Co₂IO₆ (R3) was studied in hybrid DFT (HSE06), where its calculated bandgap equals 2.98 eV. Within DFT (r2SCAN), As₂CoFeFr (P4/nmm) is found to have a calculated bandgap of 0.00 eV. Within DD-r2SCANH, BClH₄Na₂O₄ (P4/nmm) is found to have a calculated bandgap of 9.64 eV. Within DFT (r2SCAN), Cs2NaLaP2 (P-4m2) is found to have a calculated bandgap of 1.75 eV. Within r2SCAN+rVV10, CaCs₂H₄ (I4/mmm) is found to have a calculated bandgap of 3.37 eV. Within DFT (r2SCAN), diphosphorus triselenide (I2₁3) is found to have a calculated bandgap of 2.04 eV. BaPdS₄Se₂ (P4₂/m) was studied in hybrid DFT (HSE06), where its calculated bandgap equals 1.22 eV. Within DFT (r2SCAN), CuLi₆N₃ (P2/c) is found to have a calculated bandgap of 0.75 eV. Within DFT (r2SCAN), Cr₅Eu₂O₁₀ (P1̄) is found to have a calculated bandgap of 0.00 eV. Na3Sn5 (I4/mmm) was studied in DFT (r2SCAN), where its calculated bandgap equals 0.00 eV. Within r2SCAN+U, LaMn₂O₈Sr₃ (Amm2) is found to have a calculated bandgap of 0.00 eV. CaCu₂La₂O₆ (I4/mmm) was studied in DFT (r2SCAN), where its calculated bandgap equals 0.24 eV. CrMn₃Te₄ (I4̄2m) was studied in r2SCAN+rVV10, where its calculated bandgap equals 0.00 eV. Within hybrid DFT (HSE06), Li2SrGeO4 (I-42m) is found to have a calculated bandgap of 6.08 eV. NaYbAu2 (Cmcm) was studied in DFT (PBE), where its calculated bandgap equals 0.00 eV. Ag₃CsS₂ (R3̄m) was studied in hybrid DFT (HSE06), where its calculated bandgap equals 2.59 eV.